AgS2 (Cc), neutral Ag-on-S antisite (site 4 of 4), 36-atom cell, S-rich | hybrid DFT (HSE06) (remark: doubtful: it includes the strain energy of another functional's geometry) | defect formation energy 1.83 eV
Y2Ir3Ga (No. 194), (10-10) facet, t_film = 14.2 Å | hybrid DFT (HSE06) | work function 3.38 eV
Ga2S2Se (No. 12) | DFT (LDA) | density of states within about 0.4 eV of the Fermi level 0.234 states/eV per atom
hexagonal niobium diboride | vdW-DF3-opt1 | density of states within about 0.4 eV of the Fermi level 0.335 states/eV per atom
Cu2SiTe4 (P-42m) | HSE12 | density of states within about 0.4 eV of the Fermi level 0.533 states/eV per atom
RuRhAl2 (P4/mmm) | DFT (PBEsol) (remark: doubtful: it relaxed to a cell whose proportions differ from the given one's by over 8%) | volume 13.1 Å³ per atom
Sr2Ag (C2/m), (001) surface, 7.5 Å film | DFT (r2SCAN) | surface energy 0.49 J/m²
Rb3NbSe3Te (R3m), neutral Rb interstitial, 32-atom cell | DFT (r2SCAN) | net spin moment of the cell 1 μB | largest spin moment on one atom 0.277 μB